Simulation summary

When the band of the bend of OH bonded to Si (the higher in wavenumber of 2 such; one mode per cell) at the reacting site after the step O-HfBr3* + H2O → O-HfBr2(OH)* + HBr (earlier: HfBr4 binds at O-H and loses Br as HBr) on (101)-oriented alpha-cristobalite SiO2 with 4.9 Q3 Si-OH surface sites per nm² (1.6 nm² supercell) is calculated with rev-vdW-DF2 (remark: such values missed their lab check in r2SCAN+rVV10; the product may have lower forms), the harmonic vibrational wavenumber ν̃ is 1023 1/cm.

When a bismuth dopant on an yttrium site in cubic Y2O3 (Ia-3) (q = -3, S = 1/2, 6-fold coordinated Y site with a mean O–Y distance of 2.28 Å, approximate C1 symmetry) is calculated with PBEsol on HSE06 geometries (remark: this charge is never the stable one), the spin population summed over all Bi atoms is 0.44 electrons, the spin population summed over all O atoms is 0.41 electrons and the spin population summed over all Y atoms is 0.15 electrons.

We ran harmonic transition-state theory on RPBE//rev-vdW-DF2 on bond scission in Mo(NH)(PF3)4* to give Mo(PF3)4* and NH* on a β-Mo2N(001) slab terminated by Mo and N atoms (remark: further bonds break past the saddle) and found that its log₁₀(k_−1/s⁻¹), reverse step, per site with θ = 1 for each reacting adsorbate, T = 300 °C is 2.8.

When a rhodium dopant on a molybdenum site in Mo3Si (Pm-3n) is calculated with optB86b-vdW on r2SCAN geometries (remark: not checked against measurements), the dissolution energy of Rh with elemental bulk Rh and Mo as reference states is 0.68 eV.

When an N atom (bonded to 2 C and Ta; N-C 1.45 to 1.46 Å, N-Ta 1.94 Å; one of 2 alike) of intact adsorbed Ta(NMe2)5 on F-terminated m-HfO2(-111) (18.3 F nm⁻²) (θ = 0.76 nm⁻²) is calculated with HSE06 ΔSCF on r2SCAN+rVV10 geometries (remark: not checked against measurements; the surface is metastable, as it has a lower form; a bond of the surface opens), the N 1s BE shift, ref. N bonded to 2 C and Ta in gaseous Ta(NMe2)5, averaged over 5 such atoms is 3.66 eV.

When a vanadium dopant on a silicon site paired with a silicon vacancy in 4H-SiC (P6_3mc) (4H polytype, charge -1, spin 1, on the hexagonal site of Si and the quasi-cubic site of Si, about Cs symmetry, nucleus: V with 4 C at 1.77 to 2.01 Å, part of the defect, 3.1 Å from the atom with the most spin) is calculated with PBEsol on HSE06 geometries (remark: not checked against measurements), the vanadium-51 quadrupolar coupling CQ is 6.91 MHz.

When a calcium dopant on an aluminum site in ordered Ga0.875Al0.125As (F-43m) (chemically ordered alloy) is calculated with DFT (r2SCAN), the number of unpaired electrons per defect of charge 0 is 1, the number of unpaired electrons per defect of charge -1 is 0.0 and the m_loc(Ca), q = 0, PAW-sphere projection is 0.04 μ_B.

When a silicon dopant on an indium site paired with an indium vacancy in CuAu-I ordered In0.5Ga0.5As (In and Ga in alternate (001) planes (the real alloy is mostly random), charge -2, Cs symmetry, local vibrational mode: the highest of 3) is calculated with RPBE at r2SCAN's lattice, the harmonic frequency calculated in the 64-atom host supercell with one k-point is 366 1/cm.